Computed values

1. SrCa2YPd (P4/mmm), neutral Sr interstitial, 30-atom cell, from the pure elements: DFT (PBEsol) ΔEf 0.19 eV
2. YRhAuAg (Pmmm), neutral Rh vacancy, 32-atom cell, from the pure elements: PET-OMat-S (machine-learned potential) ΔEf 1.22 eV
3. InAl2As2Sb (P3m1), neutral Sb vacancy (next to 1 Al and 3 In), 48-atom cell, from the pure elements: DFT-LDA (remark: doubtful: it includes the strain energy of another functional's geometry) ΔEf 1.09 eV
4. Y8GeSe3S3 (No. 166), neutral C interstitial (C_i), 30-atom cell, from the pure elements: r2SCAN+SOC (remark: doubtful: it includes the strain energy of another functional's geometry) ΔEf -1.28 eV